vdW-DF-cx gives CsAuTe2Se (C2/c) (remark: doubtful: it includes the strain energy of another functional's geometry) a mixing energy relative to CsAuSe3 and CsAuTe3 in the C2/c structure of 5.63 meV per atom.